Computed values

At the r²SCAN level, the (0 0 1) facet of clinosafflorite (CoAs2) (nonmagnetic calculation) shows a surface energy of 1.16 J m-2.
At the r²SCAN level, the (2 1 1) facet of cesium gallium bromide CsGaBr4 in Pnma (remark: perhaps lowered by a distortion) shows a surface energy of 0.08 J m-2.
At the r2SCAN+rVV10 level, the (0 0 1) facet of stannite InZn2CuS4 in I-42m shows a surface energy of 0.89 J m-2.
According to r2SCAN+rVV10, the (1 0 0) facet of ordered HgSe0.25S0.75 in Pmn21 has a surface energy of 0.28 J m-2.
At the r²SCAN level, the (010) surface of Co3Al2B2 in Cmmm shows a surface energy of 1.94 J m-2.
According to r²SCAN, the (1 0 1) facet of Hf2Ni intermetallic in I4/mcm (nonmagnetic calculation) has a surface energy of 2.03 J m-2.
At the r²SCAN level, the (1 2 0) facet of η-Fe2C shows a surface energy of 2.12 J m-2.
At the r²SCAN level, the (0 1 1) facet of Sc5SbS4 in Immm shows a surface energy of 0.66 J m-2.
According to r2SCAN+rVV10, the (010) surface of SrGa2Te4 in Cccm has a surface energy of 0.45 J m-2.
At the r2SCAN+rVV10 level, the (11-20) facet of Ga4CdSb4Se in R3m shows a surface energy of 0.64 J m-2.
According to r²SCAN, the (1 0 2) facet of magnesium tin oxide MgSn2O3 in Pnma has a surface energy of 0.50 J m-2.
At the r²SCAN level, the (010) surface of Th5AsS4 in Immm shows a surface energy of 0.85 J m-2.
According to r2SCAN+rVV10, the (131) surface of Mg3Bi2Te in C2/m has a surface energy of 0.36 J m-2.
At the r²SCAN level, the (2 0 -1) facet of Y6C2N in C2/m shows a surface energy of 0.87 J m-2.
According to r²SCAN, the (21-31) facet of scandium iron silicide ScFe3Si2 in P6/mmm has a surface energy of 2.17 J m-2.
At the r²SCAN level, the (0 0 1) facet of double perovskite EuSr2SbO6 shows a surface energy of 1.14 J m-2.
At the r²SCAN level, the (110) surface of SrNdGaO4 in I4mm (remark: may be polar) shows a surface energy of 2.42 J m-2.
At the r²SCAN level, the (210) surface of Hf5Rh2In4 in Pbam shows a surface energy of 1.64 J m-2.
According to r²SCAN, the (2 1 0) facet of beta-SnB4O7 has a surface energy of 0.75 J m-2.
At the r²SCAN level, the (1 1 2) facet of Cs2N2F in C2/m shows a surface energy of 0.21 J m-2.
According to r2SCAN+rVV10, the (1 1 1) facet of hafnium silicide Hf2Si in I4/mcm has a surface energy of 2.67 J m-2.
According to r2SCAN+rVV10, the (0 0 1) facet of mercury indium telluride HgIn4Te3 in C2/m (remark: perhaps lowered by a distortion) has a surface energy of 0.29 J m-2.
According to r2SCAN+rVV10, the (211) surface of Cu9In11Se20 in I-4 has a surface energy of 0.49 J m-2.
At the r²SCAN level, the (3 1 1) facet of spinel MgY2Se4 shows a surface energy of 0.68 J m-2.